DFT results

Calculations on LiNiZn3 in Cmcm with r2SCAN yield a bulk modulus of 101 GPa.